Computed values

W-site Si at the symmetric tilt grain boundary with (103) boundary plane and [010] tilt axis in C11b WSi2, antisite coverage of 1 atom per 1.00 nm² by RPBE (remark: not checked against measurements) → impurity segregation energy at the most favourable site with respect to a substitutional lattice site in bulk WSi2 (negative = exothermic) -1.49 eV